First-principles data

With r²SCAN, we obtain for Ti<sub>3</sub>SiGe (Cmcm) a heat of formation of -0.46 eV per atom. Calculations on Ti5Ga (Cmmm) with HSE06 yield a heat of formation of -0.18 eV per atom.